Calculated properties

| Formula | Symmetry | Method | Remark | Enthalpy of formation [eV atom⁻¹] |
|---|---|---|---|---|
| Mn4Sb3As | P-6m2 | r²SCAN | doubtful: it includes the strain energy of another functional's geometry | -0.26 |